PBE run on S1 Zr1 (space group P4/nmm, No. 129), (001) facet, film thickness 21.4 Å finished: calculated bandgap energy = 0.00 eV; vs measured: bulk S1 Zr1 (NaCl type, Fm-3m): band gap = 0 eV (a metal, no gap)